Simulation summary

With r2SCAN, we obtain for InAlBSb₃ (Cm) a shear modulus (Hill average) of 36.21 GPa, a Young's modulus (Hill average) of 90.49 GPa, a Poisson's ratio (Hill average) of 0.250, a Vickers hardness (empirical estimate) of 5.467 GPa, a longitudinal speed of sound in a polycrystal of 4.519 km/s and a transverse speed of sound in a polycrystal of 2.610 km/s.
Calculations on LaFe₂Si (R3̄m) with HSE06 (remark: doubtful) yield a shear modulus (Hill average) of 26.24 GPa, a Young's modulus (Hill average) of 70.43 GPa, an elastic constant C11 of 172.4 GPa, an elastic constant C12 of 54.12 GPa, an elastic constant C13 of 34.17 GPa and an elastic constant C33 of 104.4 GPa.